At the r2SCAN+rVV10 level, the reaction Al-O + HCl → Al-Cl + H-O of one molecule with one Al-O bond in LaAlO3 in the amorphous state (at one typical 1.76 Å bond of the attacked AlO4 unit, leaving O shared by 2 Al and 1 La, its other bonds at 120° and 134° to this one) (remark: this method missed its lab check on reaction energies; a learned potential made the glass; other bonds change too; the search is unsure in glasses with a metal; the molecule falls apart with no barrier; the attacked bond doesn't fully break) shows a ΔE_r with respect to the isolated gas molecule and the empty glass host (exothermic if < 0) of 0.75 eV.
At the PBEsol on HSE06 geometries level, a vanadium substitutional on Zr in m-ZrO2 (charge 0, spin 1/2, about C1 symmetry, nucleus: V with 6 O at 1.76 to 2.35 Å, part of the defect and with the most spin) (remark: transition-metal guests' couplings missed their lab check; the orbital term is left out, and may be large) shows a ⁵¹V isotropic HFCC of -114 MHz and a ⁵¹V anisotropic hyperfine coupling constant b (A_∥ = A_iso + 2b) of -99.0 MHz.